Calculated properties

bare TiN(100), bis(tert-butylimido)bis(dimethylamido)molybdenum adsorbed on a full inhibitor layer of bis(dimethylamino)dimethylsilane (bound by SiMe2(NMe2)2 → SiC4H12N* + C2H6N*; 1.1 per nm²), less one molecule per cell,, 1.78 nm² cell
functional: rev-vdW-DF2//r2SCAN+rVV10
remark: not checked against measurements
ΔE_ads for the molecularly adsorbed state (negative = stable): -2.89 eV

amorphous SiO2 with 4.1 OH per nm², tricarbonyl(trimethylenemethane)ruthenium adsorbed on a full inhibitor layer of pivalic acid (bound by tBuCOOH + OH* → C5H9O2* + H2O; 2.8 per nm²), 1.45 nm² cell
functional: rev-vdW-DF2//r2SCAN+rVV10
remark: not checked against measurements; one patch of a glass that a learned potential made; the slab has a lower form
ΔE_ads for the molecularly adsorbed state (negative = stable): -0.56 eV

bare (110) face of molybdenum, bis(acetylacetonato)dioxomolybdenum adsorbed on a full inhibitor layer of bis(dimethylamino)dimethylsilane (bound by SiMe2(NMe2)2 → SiC6H17N2* + ½ H2; 2.0 per nm²), less one molecule per cell,, slab cell with a surface area of 1.54 nm²
functional: r2SCAN+rVV10
remark: not checked against measurements
ΔE_ads for the molecularly adsorbed state (negative = stable): -5.74 eV

bare W(110), bis(ethylcyclopentadienyl)ruthenium adsorbed on a full inhibitor layer of aniline (bound by aniline → C6H6N* + ½ H2; 2.0 per nm²), 1.48 nm² cell
functional: rev-vdW-DF2//r2SCAN+rVV10
remark: not checked against measurements
ΔE_ads for the molecularly adsorbed state (negative = stable): -0.95 eV

bare (111) face of copper, bis(ethylcyclopentadienyl)ruthenium adsorbed on a full inhibitor layer of benzenethiol (bound by PhSH → C6H5S* + ½ H2; 5.4 per nm²), slab cell with a surface area of 1.48 nm²
functional: r2SCAN+rVV10
remark: not checked against measurements
ΔE_ads for the molecularly adsorbed state (negative = stable): -0.61 eV

amorphous Si3N4 film surface with NH2 and NH site densities of 4.3 and 4.3 nm⁻², respectively, (benzene)(1,3-cyclohexadiene)ruthenium adsorbed on a full inhibitor layer of acetylacetone (enol) (bound by Hacac + NH2* → C5H7O2* + NH3; 3.4 per nm²), less one molecule per cell,, slab cell with a surface area of 1.16 nm²
functional: HSE06-D3(BJ)//r2SCAN+rVV10
remark: not checked against measurements; one patch of a glass that a learned potential made; the slab has a lower form
ΔE_ads for the molecularly adsorbed state (negative = stable): -0.64 eV

amorphous Al2O3 with 7.2 OH per nm², Mo(CO)6 adsorbed on a full inhibitor layer of isopropanol (bound by iPrOH + OH* → C3H7O* + H2O; 3.6 per nm²), 1.11 nm² cell
functional: optB88-vdW//r2SCAN+rVV10
remark: not checked against measurements; one patch of a glass that a learned potential made; the slab has a lower form
ΔE_ads for the molecularly adsorbed state (negative = stable): -0.61 eV

amorphous HfO2 with 6.7 OH per nm², H2O adsorbed on a full inhibitor layer of acetic acid (bound by AcOH + OH* → C2H3O2* + H2O; 6.7 per nm²), 1.19 nm² cell
functional: ωB97M-V//r2SCAN+rVV10
remark: r2SCAN+rVV10 missed its lab check on layers' densities and losses; one patch of a glass that a learned potential made
ΔE_ads for the molecularly adsorbed state (negative = stable): -0.60 eV

hydroxylated monoclinic ZrO2 (-111) surface with a bridging OH density of 4.5 nm⁻², MoO2Cl2 adsorbed on a full inhibitor layer of butanethiol (bound by BuSH + OH* → C4H9S* + H2O; 3.0 per nm²), less one molecule per cell,, slab cell with a surface area of 1.33 nm²
functional: ωB97M-V//r2SCAN+rVV10
remark: not checked against measurements
ΔE_ads for the molecularly adsorbed state (negative = stable): -2.54 eV

bare (0001) face of ruthenium, HfCl4 adsorbed on a full inhibitor layer of isopropanol (bound by iPrOH → C3H7O* + ½ H2; 3.8 per nm²), slab cell with a surface area of 1.57 nm²
functional: rev-vdW-DF2//r2SCAN+rVV10
remark: not checked against measurements; it binds more strongly between the inhibitors
ΔE_ads for the molecularly adsorbed state (negative = stable): -0.34 eV

amorphous Si2N2O slab bearing NH2 (1.7 nm⁻²), OH (3.4 nm⁻²) and NH (3.4 nm⁻²), methylsilane adsorbed, slab cell with a surface area of 1.18 nm²
functional: rev-vdW-DF2//r2SCAN+rVV10
remark: not checked against measurements; one patch of a glass that a learned potential made; the slab has a lower form
ΔE_ads for the molecularly adsorbed state (negative = stable): -0.35 eV

amorphous Ta2O5 with 4.7 OH per nm², bis(ethylcyclopentadienyl)ruthenium adsorbed on a full inhibitor layer of ethanol (bound by EtOH + OH* → C2H5O* + H2O; 4.7 per nm²), less one molecule per cell,, 1.27 nm² cell
functional: r2SCAN+rVV10
remark: not checked against measurements; one patch of a glass that a learned potential made; the slab has a lower form
ΔE_ads for the molecularly adsorbed state (negative = stable): -0.86 eV

Si(100)-(2×1):H with one H per dimer atom, SiH3Cl adsorbed, slab cell with a surface area of 1.18 nm²
functional: optB88-vdW//r2SCAN+rVV10
remark: not checked against measurements
ΔE_ads for the molecularly adsorbed state (negative = stable): -0.34 eV

clean Si0.5Ge0.5(100)-p(2×2) with buckled dimers, SiH3Cl adsorbed, slab cell with a surface area of 1.22 nm²
functional: r2SCAN+rVV10
remark: not checked against measurements; one random arrangement of the alloy
ΔE_ads for the molecularly adsorbed state (negative = stable): -0.47 eV